DFT results

r2SCAN predicts that Cu₂Ru₁₀Ir₁₅Co₉ (P31m) (middle pair) has a lattice parameter a of 4.644 Å, a lattice parameter c of 25.45 Å and a minimum Cu–Cu separation of 4.072 Å.
PBEsol gives the (101) surface of EuFe2P2 (I4/mmm) (10.6 Å film) an average nearest-neighbor distance of 2.317 Å, a slab thickness d between the centres of the outermost atoms of 9.646 Å and a shortest interatomic distance of 2.118 Å.
r2SCAN predicts that a neutral Ga-on-Ru antisite in Ru2PtGa3 (P4/mmm) (24-atom cell) has a mean outward displacement of first-shell atoms from the defect site of 0.128 Å and a largest displacement of a host atom of 0.273 Å.
r2SCAN+D3(BJ) gives ordered SnS₁.₅Te₀.₅ (P1) an electronic density of states near the Fermi level (within about 0.4 eV) of 0.149 states/eV per atom.
PBEsol predicts that a (101̄0)-oriented surface of Ti₂Co₃Si (P6₃/mmc) (8.3 Å thick film) has a surface energy γ of 2.96 J m⁻².
HSE06 gives a neutral vacant oxygen site (2-fold site) in NaInGe₂O₆ pyroxene (calculated in a cell of 40 atoms) a mean outward displacement of first-shell atoms from the defect site of -0.276 Å and a largest displacement of a host atom of 0.347 Å.
PBEsol gives a boron-on-germanium substitution in clinopyroxene MgGeO₃ (1 in every 8 substituted) a total spin moment ms of the cell of 1 μ_B and a maximum site-projected spin moment of 0.437 μ_B.
PET-OMat-S (machine-learned potential) gives LiMgCl₂Br (P2₁/m) a bulk modulus B of 16 GPa.
MACE-MPA-0 (machine-learned potential) predicts that a strontium-on-yttrium substitution in YP₅ (P2₁/m) (1 in every 6 substituted) has an energy of substitution of 0.81 eV.
HSE06 gives a (101̄0)-oriented surface of Y₆MnSn₂ (P6̄2m) (7.0 Å thick film) (remark: doubtful: it includes the strain energy of another functional's geometry) a surface energy γ of 1.10 J m⁻².
PBEsol gives a (110)-oriented surface of MgRhCoSi (F4̄3m) (4.1 Å thick film) an electronic density of states near the Fermi level (within about 0.2 eV) of 0.980 states/eV per atom.
HISS gives Au3SnSb2 (I4/mmm) an electronic density of states near the Fermi level (within about 0.4 eV) of 0.348 states/eV per atom.